We ran rVV10 on C5H6N2S5 [P-1] and found that its bulk modulus is 14 GPa. When Ag3Co3Al [R3m] is calculated with EAM (force field), the bulk modulus is 137 GPa.